Simulation summary

NiSeO3 [Pnma] | r2SCAN meta-GGA (remark: not the ground state) | V/N: 10.9 Å^3/atom